DFT results

At the r2SCAN+rVV10 level, Ti-alloyed polar Pca2₁ ZrO<sub>2</sub> with Ti on 12.5% of cation sites (epitaxially strained to the (001) plane of the polar phase at 0% biaxial strain, in its own lowest-energy orientation, single Zr<sub>28</sub>Ti<sub>4</sub>O<sub>64</sub> SQS) shows an effective coordination number around Ti of 5.8, a mean bond length around Ti of 2.000 Å, an effective coordination number around Zr of 6.7, a mean bond length around Zr of 2.139 Å, an effective coordination number around O of 3.3 and a mean bond length around O of 2.117 Å.